Computed values

When the monocation [Ti(SO$_{4}$)(H$_{2}$O)$_{5}$]⁺ in water solution (octahedral, doublet, ligand bound by 1 sulfuryl O; ligand, in any protonation state: sulfate) is calculated with B3LYP-D4/C-PCM with no outer waters, the Ti–O_sulfuryl distance is 1.899 Å, the shortest titanium–water bond length is 2.068 Å and the maximum Ti–O(water) bond length is 2.139 Å.